{"compound": "near-interfacial V_O in an amorphous HfO2/In2O3 bilayer, both layers amorphous", "system": "at a depth of 0.5 Å in amorphous In2O3 from interface 2, with 1 Hf and 2 In nearest neighbors", "method": "r2SCAN", "remark": "one site in one model; one charge is only metastable; the glass itself may hold the carrier; the same calculation in HSE06 missed its lab check", "transition level above valence band of amorphous In2O3 (+1/0) [eV]": 1.67}